MnB$_2$SnO$_6$ (No. 148), neutral interstitial hydrogen atom, 40-atom supercell by RS-DDH => calculated ε(lowest unoccupied) − ε(highest occupied) 2.097 eV, total spin magnetic moment of the cell 19 μ_B, maximum local spin moment 4.610 μ_B
Ir$_4$Cu (No. 87) by HSE06 => second-order elastic constant C$_{33}$ 528.5 GPa, second-order elastic constant C$_{44}$ 221.0 GPa, Poisson's ratio ν$_H$ in the Hill approximation 0.268
Pd$_9$Sn$_2$Bi (No. 123), substitutional cadmium on the tin site, 25% Cd doping by TM (remark: doubtful: the average over energy may be far from the value at the Fermi level itself, and can even change the other way) => density of states within about 0.4 eV of the Fermi energy 0.459 states/eV per atom
Hf$_2$Zr$_2$C$_3$ (No. 2), (001) surface, t$_{film}$ = 16.8 Å by PBEsol => electron work function 3.06 eV
strontium yttrium oxide (No. 227) by MACE-MPA-0 (machine-learned potential) => K$_0$ 105 GPa
MgTi4S8 (R-3m) by AM05 => density of states within about 0.4 eV of the Fermi energy 0.504 states/eV per atom
WTiC$_2$ (No. 157) by MACE-MPA-0 (machine-learned potential) => E$_{form}$ -0.04 eV atom⁻¹
Ti$_2$PtNiGe$_2$ (No. 6), neutral vacancy on the platinum sublattice (site 2 of 4), 48-atom cell, chemical potentials of the pure elements by PET-OMAD-S (machine-learned potential) => E$_f$ 2.65 eV
YRu4Sn6 (I-42m), (001) surface, 14.7 Å film by PBEsol => surface energy per unit area 1.61 J m⁻²
TaMoS$_3$Se (No. 156), substitutional arsenic on the selenium site (next to 3 Ta), 1 out of 6 by HSE06+D3(BJ) (remark: doubtful: it includes the strain energy of another functional's geometry) => substitution energy 1.91 eV
MgSc2Ge2 (P4/mbm), (101) surface, 12.0 Å film by N12 => density of states within about 0.2 eV of the Fermi energy 0.499 states/eV per atom
ordered Cd$_{0.75}$Zn$_{0.25}$S$_{0.5}$Te$_{0.5}$ (No. 156), (11-20) surface, t$_{film}$ = 10.7 Å by HSE06 => ionization energy 5.92 eV
Ba8Pt5 (Amm2) by r2SCAN => a-axis lattice constant 4.496 Å, lattice parameter b 23.11 Å, c 8.778 Å
YLuO3 (R-3) by HSEsol => calculated smallest valence-to-conduction band gap at the same k-point 5.936 eV
magnesium metavanadate (No. 15), (001) surface, t$_{film}$ = 10.8 Å by HSE06 => calculated smallest valence-to-conduction band gap at the same k-point 4.500 eV
Zr2NiGe2 (C2/m), (010) surface, 7.9 Å film by SG4 (remark: doubtful: it includes the strain energy of another functional's geometry) => surface energy per unit area 2.32 J m⁻²
Sr$_2$Pt$_4$Ga$_3$Sn (No. 115), substitutional germanium on the tin site, 1 out of 4 by HSE06 => substitution energy -0.02 eV
ScSeS (No. 2), neutral vacancy on the selenium sublattice, 36-atom cell, chemical potentials of the pure elements by PET-MAD-S 1.6 (machine-learned potential) => E$_f$ 0.18 eV
GeSbTe (Pnna), sheet, 1 layer by rVV10 => effective mass of electrons 0.52 m0
Ba$_2$FeSe (No. 11) by SOGGA => magnetic moment 0.57 μB per atom
TiCoNi$_2$Al$_2$ (No. 65) by vdW-DF2 => density of states within about 0.2 eV of the Fermi energy 0.546 states/eV per atom
Ag$_2$Zn$_2$TeO$_6$ (No. 12), (010) surface, t$_{film}$ = 4.6 Å by r2SCAN+D3(BJ) => ionization energy 5.38 eV
lithium hexahydridoplatinate(IV) (No. 225), (111) surface, t$_{film}$ = 3.8 Å by HSE06 => slab thickness between the outermost nuclei 1.964 Å, shortest interatomic distance 1.633 Å
Pb$_7$S$_5$Se$_2$ (No. 2), neutral vacancy on the lead sublattice (site 2 of 4), 28-atom supercell by HSE06 => calculated largest E$_g$ near the Fermi energy 1.086 eV, calculated ε(lowest unoccupied) − ε(highest occupied) 0.000 eV
TiAgAl$_2$ (No. 99), (110) surface, t$_{film}$ = 6.3 Å by HSE06 => calculated VBM–CBM gap 0.00 eV
Sc$_3$Pt$_2$ (No. 164), (10-10) surface, t$_{film}$ = 3.9 Å by SevenNet-l3i5 (machine-learned potential) => surface energy per unit area 1.31 J m⁻²
ordered Cd$_{0.5}$Zn$_{0.5}$Se$_{0.25}$Te$_{0.75}$ (No. 115), substitutional bismuth on the tellurium site (next to 4 Cd), 1 out of 12 by HSE06 (remark: doubtful) => calculated largest E$_g$ near the Fermi energy 0.554 eV, total spin magnetic moment of the cell 1 μ_B
CoAgAl$_2$ (No. 225), (110) surface, t$_{film}$ = 4.2 Å by WC => electron work function 4.14 eV
keatite (silica), substitutional fluorine on the oxygen site (site 1 of 3), 1 out of 24 by PBEsol => total spin magnetic moment of the cell 1 μ_B
vacancy-ordered double perovskite rubidium hexaiodopalladate, (111) surface, t$_{film}$ = 12.8 Å by HSEsol => ionization energy 6.10 eV
CoAg (No. 166), substitutional ruthenium on the cobalt site, 1 out of 16 by r2SCAN => density of states within about 0.4 eV of the Fermi energy 0.592 states/eV per atom, spin polarisation in the vicinity of the Fermi level -56.23 %, total spin magnetic moment of the cell 28.99 μ_B, maximum local spin moment 2.034 μ_B
ZrTa$_2$Si$_2$ (No. 127), substitutional tungsten on the zirconium site, 1 out of 6 by SCAN+rVV10 (remark: doubtful: it includes the strain energy of another functional's geometry) => substitution energy 1.75 eV